Calculated properties

InTi₈ (#139), (100) face, t_film = 8.9 Å by PBEsol => surface energy σ 2.28 J/m²
ordered HfS₁.₅Se₀.₅ (#6), neutral S self-interstitial, 24-atom host supercell, chemical potentials taken from the elemental phases by rVV10 => E_f 1.32 eV